Simulation summary

GGA-PBEsol gives the (001) surface of MgSiO3 (space group C2/m) (5.5 Å film) an IP of 6.45 eV. HSEsol gives the AsBeNa (11-20) surface (space group P63/mmc) (film 3.8 angstroms in thickness) an IP of 4.71 eV. PBE+D3(BJ) gives the AsBaFZn (100) surface (space group P4/nmm) (film 6.3 angstroms in thickness) an IP of 3.45 eV. GGA-PBEsol gives the CuLiO (110) surface (space group I4/mmm) (film 12.0 angstroms in thickness) an IP of 3.98 eV.